| formula | space group | system | theory | remark | vacancy-induced Δμ$_{tot}$ [Bohr magnetons] |
|---|---|---|---|---|---|
| La3Pd4Si4 | Immm | neutral La vacancy | r2SCAN | - | 0.00 |
| trigonal Cd$_{2}$AlSbSe$_{2}$ | P3m1, trigonal | neutral missing Se atom | r²SCAN+rVV10 | - | 0.00 |
| Bi14CrO24 | P1 | neutral O vacancy | r2SCAN | - | 0.00 |
| ferberite (iron(II) tungstate) | - | neutral missing W atom | r2SCAN | - | 0.00 |
| CNGS (CNGS) | - | neutral missing O atom | r2SCAN | - | 0.00 |
| Ni2Pt7 | P-31m | neutral Ni vacancy | r2SCAN | - | 2.03 |
| cubic tin vanadium oxide (SnV$_{2}$O$_{7}$) | Pa$\bar{3}$, cubic | neutral missing O atom | r2SCAN | - | 0.00 |
| Rb2NpO4 | I4/mmm | neutral O vacancy | r²SCAN+U | - | 0.00 |
| orthorhombic Gd-Pd-In compound GdPdIn | Pnma, orthorhombic | neutral missing Pd atom | r2SCAN | - | 0.10 |
| trigonal barium calcium iridium oxide (Ba$_{3}$CaIr$_{2}$O$_{9}$) | P$\bar{3}$m1, trigonal | neutral missing O atom | r2SCAN | - | 0.44 |
| CaSnSe2 | P4/mmm | neutral Se vacancy | r²SCAN+rVV10 | - | 0.00 |
| triclinic iron silicide (Fe$_{13}$Si$_{2}$) | P$\bar{1}$, triclinic | neutral missing Fe atom | r2SCAN | - | -1.33 |
| orthorhombic cesium silver niobium telluride (Cs$_{2}$AgNbTe$_{4}$) | Fddd, orthorhombic | neutral missing Te atom | r²SCAN+rVV10 | - | 0.00 |
| trigonal sodium silver scandium selenide (Na$_{2}$AgSc$_{3}$Se$_{6}$) | P$\bar{3}$1m, trigonal | neutral missing Ag atom | r²SCAN+rVV10 | - | 0.00 |
| Na2HfO3 | C2/m | neutral O vacancy | r2SCAN | - | 0.00 |
| orthorhombic lanthanum aluminum oxide (La$_{3}$AlO$_{6}$) | Cmc2$_{1}$, orthorhombic | neutral missing O atom | r2SCAN | - | 0.00 |
| Al2SiTe | I-42d | neutral Te vacancy | r2SCAN | - | 0.00 |
| Nb2MoO8 | P1 | neutral Nb vacancy | r2SCAN | - | 1 |
| tetragonal aluminum ruthenium oxide (Al$_{2}$RuO$_{6}$) | P4$_{2}$/mnm, tetragonal | neutral missing O atom | r2SCAN | - | 1.99 |
| hexagonal cadmium zirconium nitride (CdZr$_{4}$N$_{3}$) | P6$_{3}$/mmc, hexagonal | neutral missing N atom | r2SCAN | - | 0.00 |
| rhombohedral scandium zirconium nitride (Sc$_{5}$Zr$_{3}$N$_{8}$) | R$\bar{3}$m, rhombohedral | neutral missing N atom | r2SCAN | - | 0.00 |
| Y2NiS | Cmcm | neutral S vacancy | r2SCAN | - | 0.00 |
| HfTi2O | Cmmm | neutral O vacancy | r2SCAN | - | 0.00 |
| tetragonal Ca-Ir compound Ca$_{2}$Ir | I4/mcm, tetragonal | neutral missing Ir atom | r2SCAN | - | 0.00 |
| Na2Fe2Ge2N | C2/m | neutral N vacancy | r2SCAN | - | 0.00 |
| monoclinic potassium lanthanum palladium oxide (KLaPdO$_{3}$) | C2/m, monoclinic | neutral missing O atom | r2SCAN | - | 0.00 |
| cubic potassium bismuth selenide (K$_{3}$BiSe$_{3}$) | P2$_{1}$3, cubic | neutral missing Bi atom | r²SCAN+rVV10 | - | 1 |
| tetragonal CrZrSbO$_{6}$ | P4$_{2}$nm, tetragonal | neutral missing O atom | r²SCAN+U | - | 0.00 |
| trigonal calcium tin oxide (Ca$_{9}$Sn$_{3}$O$_{2}$) | P$\bar{3}$m1, trigonal | neutral missing Ca atom | r2SCAN | - | 0.05 |
| monoclinic scandium titanium nitride (Sc$_{2}$Ti$_{2}$N$_{3}$) | C2/m, monoclinic | neutral missing N atom | r2SCAN | - | 0.00 |
| Ni2TiO4 | P4122 | neutral O vacancy | r2SCAN | - | 0.00 |
| orthorhombic erbium tantalum carbide (ErTa$_{3}$C$_{4}$) | Cmmm, orthorhombic | neutral missing C atom | r2SCAN | 4f moments left out | 0.00 |